Calculated properties

r2SCAN+rVV10 run on Mo1 S1 Ta1 (#129) finished: volume = 16.5 Å³ per atom
HSEsol run on Cl2 Mg1 S2 Ti1 (#164) finished: volume = 21.6 Å³ per atom
r2SCAN+U run on Na1 Ni2 O6 Te1 (#5) finished: volume = 12.9 Å³ per atom
DFT-r2SCAN run on Bi1 Na1 (#141) finished: volume = 29.1 Å³ per atom
r2SCAN+rVV10 run on N1 Se1 Ta1 (#59) finished: volume = 18.6 Å³ per atom
r2SCAN+rVV10 run on strontium bromide iodide (SrIBr) (#62) finished: volume = 33.0 Å³ per atom
DFT-r2SCAN run on ScCrF6 (Fm-3m) finished: volume = 15.0 Å³ per atom
r2SCAN+rVV10 run on O6 Ru1 Se2 (#44) finished: volume = 12.9 Å³ per atom